orthorhombic RbURuO6 (#74)
functional: r²SCAN
electron effective mass mn* (density of states): 5.5 mₑ
300 K effective density of conduction-band states NC: 3.3e+20 per cm³
E(next same-spin CB) − E(lowest CB): 0.09 eV
effective mass of holes: 1.6 mₑ
valence-band density-of-states effective mass: 4.2 mₑ
valence-band effective DOS at 300 K: 2.2e+20 per cm³

Ag3Rh(PO4)2 (C2/m)
functional: r²SCAN
electron effective mass mn* (density of states): 0.61 mₑ
300 K effective density of conduction-band states NC: 1.2e+19 per cm³
ΔE to next CB: 0.34 eV
effective mass of holes: 3.0 mₑ
valence-band density-of-states effective mass: 3.9 mₑ
valence-band effective DOS at 300 K: 1.9e+20 per cm³

monoclinic Rb3K3FeBr8 (#12)
functional: r2SCAN+U+rVV10
electron effective mass mn* (density of states): 6.8 mₑ
300 K effective density of conduction-band states NC: 4.5e+20 per cm³
E(next same-spin CB) − E(lowest CB): 0.25 eV
opposite-spin CB edge relative to the overall CB minimum: 0.48 eV
effective mass of holes: 33 mₑ
valence-band density-of-states effective mass: 6.5 mₑ

rhombohedral Y2SiI2 (#166)
functional: r2SCAN+rVV10
electron effective mass mn* (density of states): 1.7 mₑ
300 K effective density of conduction-band states NC: 5.7e+19 per cm³
ΔE to next CB: 2.50 eV
effective mass of holes: 0.90 mₑ
valence-band density-of-states effective mass: 1.9 mₑ
valence-band effective DOS at 300 K: 6.8e+19 per cm³

monoclinic Cu2HfTeSe2 (#12)
functional: r²SCAN
electron effective mass mn* (density of states): 1.4 mₑ
300 K effective density of conduction-band states NC: 4e+19 per cm³
ΔE to next CB: 0.43 eV
effective mass of holes: 0.60 mₑ
valence-band density-of-states effective mass: 0.96 mₑ
valence-band effective DOS at 300 K: 2.3e+19 per cm³

monoclinic CuInSeS (#9)
functional: r²SCAN
electron effective mass mn* (density of states): 0.069 mₑ
300 K effective density of conduction-band states NC: 4.5e+17 per cm³
ΔE to next CB: 1.80 eV
effective mass of holes: 0.88 mₑ
valence-band density-of-states effective mass: 1.6 mₑ
valence-band effective DOS at 300 K: 4.9e+19 per cm³

tetragonal Li2YNpF8 (#82)
functional: r²SCAN
electron effective mass mn* (density of states): 20 mₑ
300 K effective density of conduction-band states NC: 2.2e+21 per cm³
E(next same-spin CB) − E(lowest CB): 0.04 eV
opposite-spin CB edge relative to the overall CB minimum: 0.78 eV
valence-band density-of-states effective mass: 38 mₑ
valence-band effective DOS at 300 K: 6e+21 per cm³

monoclinic C4H12AgNS5 (#9)
functional: r2SCAN+rVV10
electron effective mass mn* (density of states): 5.1 mₑ
300 K effective density of conduction-band states NC: 2.9e+20 per cm³
ΔE to next CB: 0.03 eV
effective mass of holes: 2.3 mₑ
valence-band density-of-states effective mass: 6.3 mₑ
valence-band effective DOS at 300 K: 3.9e+20 per cm³

trigonal Rb3AcBi2O6 (#164)
functional: r²SCAN
electron effective mass mn* (density of states): 1.5 mₑ
300 K effective density of conduction-band states NC: 4.5e+19 per cm³
ΔE to next CB: 0.68 eV
effective mass of holes: 2.2 mₑ
valence-band density-of-states effective mass: 5.2 mₑ
valence-band effective DOS at 300 K: 2.9e+20 per cm³

monoclinic SrIrO4 (#15)
functional: r²SCAN
electron effective mass mn* (density of states): 2.4 mₑ
300 K effective density of conduction-band states NC: 9.1e+19 per cm³
E(next same-spin CB) − E(lowest CB): 0.30 eV
effective mass of holes: 5.1 mₑ
valence-band density-of-states effective mass: 5.9 mₑ
valence-band effective DOS at 300 K: 3.6e+20 per cm³

orthorhombic KCuPuSe3 (#63)
functional: r2SCAN+rVV10
electron effective mass mn* (density of states): 7.5 mₑ
300 K effective density of conduction-band states NC: 5.2e+20 per cm³
E(next same-spin CB) − E(lowest CB): 0.00 eV
effective mass of holes: 2.7 mₑ
valence-band density-of-states effective mass: 4.1 mₑ
valence-band effective DOS at 300 K: 2.1e+20 per cm³

orthorhombic ZrSn2Se4 (#55)
functional: r2SCAN+rVV10
electron effective mass mn* (density of states): 2.3 mₑ
300 K effective density of conduction-band states NC: 8.8e+19 per cm³
ΔE to next CB: 0.00 eV
effective mass of holes: 0.54 mₑ
valence-band density-of-states effective mass: 0.93 mₑ
valence-band effective DOS at 300 K: 2.2e+19 per cm³

N-phase NaNbO3
functional: r²SCAN
electron effective mass mn* (density of states): 3.2 mₑ
300 K effective density of conduction-band states NC: 1.4e+20 per cm³
ΔE to next CB: 0.00 eV
effective mass of holes: 3.6 mₑ
valence-band density-of-states effective mass: 14 mₑ
valence-band effective DOS at 300 K: 1.3e+21 per cm³

monoclinic InAl2Br8 (#12)
functional: r2SCAN+rVV10
electron effective mass mn* (density of states): 3.9 mₑ
300 K effective density of conduction-band states NC: 2e+20 per cm³
E(next same-spin CB) − E(lowest CB): 2.62 eV
effective mass of holes: 8.1 mₑ
valence-band density-of-states effective mass: 11 mₑ
valence-band effective DOS at 300 K: 8.6e+20 per cm³

Cu2Ti3P6TeO24 (R3)
functional: r²SCAN
electron effective mass mn* (density of states): 21 mₑ
300 K effective density of conduction-band states NC: 2.4e+21 per cm³
ΔE to next CB: 0.01 eV
effective mass of holes: 44 mₑ
valence-band density-of-states effective mass: 28 mₑ
valence-band effective DOS at 300 K: 3.7e+21 per cm³

ZnCo3O7 (R-3)
functional: r2SCAN+U
electron effective mass mn* (density of states): 8.7 mₑ
300 K effective density of conduction-band states NC: 6.4e+20 per cm³
E(next same-spin CB) − E(lowest CB): 0.16 eV
effective mass of holes: 6.8 mₑ
valence-band density-of-states effective mass: 9.4 mₑ
valence-band effective DOS at 300 K: 7.2e+20 per cm³

rhombohedral Tl2CdMnBr6 (#148)
functional: r2SCAN+U+rVV10
electron effective mass mn* (density of states): 0.51 mₑ
300 K effective density of conduction-band states NC: 9.2e+18 per cm³
E(next same-spin CB) − E(lowest CB): 0.89 eV
effective mass of holes: 0.86 mₑ
valence-band density-of-states effective mass: 1.7 mₑ
valence-band effective DOS at 300 K: 5.5e+19 per cm³

monoclinic CuTi(PO4)2 (#11)
functional: r²SCAN
electron effective mass mn* (density of states): 14 mₑ
300 K effective density of conduction-band states NC: 1.3e+21 per cm³
E(next same-spin CB) − E(lowest CB): 0.06 eV
effective mass of holes: 45 mₑ
valence-band density-of-states effective mass: 16 mₑ
valence-band effective DOS at 300 K: 1.6e+21 per cm³

cubic RhAsSe (#198)
functional: r²SCAN
electron effective mass mn* (density of states): 2.3 mₑ
300 K effective density of conduction-band states NC: 8.8e+19 per cm³
ΔE to next CB: 0.00 eV
effective mass of holes: 0.41 mₑ
valence-band density-of-states effective mass: 2.2 mₑ
valence-band effective DOS at 300 K: 8.1e+19 per cm³

V2CoIrSi2 (Pm)
functional: r²SCAN
electron effective mass mn* (density of states): 0.87 mₑ
300 K effective density of conduction-band states NC: 2e+19 per cm³
ΔE to next CB: 0.00 eV
effective mass of holes: 1.3 mₑ
valence-band density-of-states effective mass: 1.7 mₑ
valence-band effective DOS at 300 K: 5.5e+19 per cm³

CrP2O6 (C2/c)
functional: r2SCAN+U
electron effective mass mn* (density of states): 2.2 mₑ
300 K effective density of conduction-band states NC: 8.2e+19 per cm³
E(next same-spin CB) − E(lowest CB): 0.45 eV
opposite-spin CB edge relative to the overall CB minimum: 0.11 eV
effective mass of holes: 29 mₑ
valence-band density-of-states effective mass: 8.5 mₑ

hexagonal Ba3Mn2HfO9 (#194)
functional: r2SCAN+U
electron effective mass mn* (density of states): 30 mₑ
300 K effective density of conduction-band states NC: 4.2e+21 per cm³
E(next same-spin CB) − E(lowest CB): 0.00 eV
effective mass of holes: 2.2 mₑ
valence-band density-of-states effective mass: 2.0 mₑ
valence-band effective DOS at 300 K: 7.2e+19 per cm³

AgHgCl (Pmn21)
functional: r2SCAN+rVV10
electron effective mass mn* (density of states): 0.81 mₑ
300 K effective density of conduction-band states NC: 1.8e+19 per cm³
ΔE to next CB: 0.00 eV
effective mass of holes: 0.24 mₑ
valence-band density-of-states effective mass: 0.44 mₑ
valence-band effective DOS at 300 K: 7.2e+18 per cm³

orthorhombic Rb2Se (#62)
functional: r2SCAN+rVV10
electron effective mass mn* (density of states): 0.29 mₑ
300 K effective density of conduction-band states NC: 3.8e+18 per cm³
ΔE to next CB: 1.24 eV
effective mass of holes: 3.1 mₑ
valence-band density-of-states effective mass: 3.2 mₑ
valence-band effective DOS at 300 K: 1.4e+20 per cm³

Ba2SrTeO6 (C2/m)
functional: r²SCAN
electron effective mass mn* (density of states): 0.48 mₑ
300 K effective density of conduction-band states NC: 8.4e+18 per cm³
ΔE to next CB: 1.06 eV
effective mass of holes: 4.2 mₑ
valence-band density-of-states effective mass: 9.2 mₑ
valence-band effective DOS at 300 K: 7e+20 per cm³

K2AuI (P21/m)
functional: r2SCAN+rVV10
electron effective mass mn* (density of states): 1.9 mₑ
300 K effective density of conduction-band states NC: 6.4e+19 per cm³
ΔE to next CB: 0.78 eV
effective mass of holes: 2.0 mₑ
valence-band density-of-states effective mass: 3.6 mₑ
valence-band effective DOS at 300 K: 1.7e+20 per cm³

monoclinic C12H16FeN2O8 (#12)
functional: r2SCAN+rVV10
electron effective mass mn* (density of states): 2.5 mₑ
300 K effective density of conduction-band states NC: 9.7e+19 per cm³
E(next same-spin CB) − E(lowest CB): 0.00 eV
valence-band density-of-states effective mass: 17 mₑ
valence-band effective DOS at 300 K: 1.7e+21 per cm³
E(VB) − E(VB−1) in the spin channel of the valence-band maximum: 1.23 eV

rhombohedral Sc(IO3)3 (#148)
functional: r2SCAN+rVV10
electron effective mass mn* (density of states): 2.6 mₑ
300 K effective density of conduction-band states NC: 1e+20 per cm³
ΔE to next CB: 0.08 eV
effective mass of holes: 7.4 mₑ
valence-band density-of-states effective mass: 12 mₑ
valence-band effective DOS at 300 K: 1.1e+21 per cm³

orthorhombic KCN (#59)
functional: r²SCAN
electron effective mass mn* (density of states): 1.5 mₑ
300 K effective density of conduction-band states NC: 4.8e+19 per cm³
ΔE to next CB: 0.95 eV
effective mass of holes: 4.0 mₑ
valence-band density-of-states effective mass: 3.9 mₑ
valence-band effective DOS at 300 K: 2e+20 per cm³

monoclinic Al(SeO4)F (#15)
functional: r²SCAN
electron effective mass mn* (density of states): 0.58 mₑ
300 K effective density of conduction-band states NC: 1.1e+19 per cm³
ΔE to next CB: 0.80 eV
effective mass of holes: 3.1 mₑ
valence-band density-of-states effective mass: 3.2 mₑ
valence-band effective DOS at 300 K: 1.4e+20 per cm³

triclinic MnMoO3(SeO3)·H2O (#2)
functional: r2SCAN+U
electron effective mass mn* (density of states): 5.1 mₑ
300 K effective density of conduction-band states NC: 2.9e+20 per cm³
E(next same-spin CB) − E(lowest CB): 0.17 eV
opposite-spin CB edge relative to the overall CB minimum: 0.08 eV
effective mass of holes: 8.0 mₑ
valence-band density-of-states effective mass: 4.5 mₑ

Na5Ti2Si2O9(PO4) (P-1)
functional: r²SCAN
electron effective mass mn* (density of states): 18 mₑ
300 K effective density of conduction-band states NC: 2e+21 per cm³
ΔE to next CB: 0.03 eV
effective mass of holes: 12 mₑ
valence-band density-of-states effective mass: 9.0 mₑ
valence-band effective DOS at 300 K: 6.8e+20 per cm³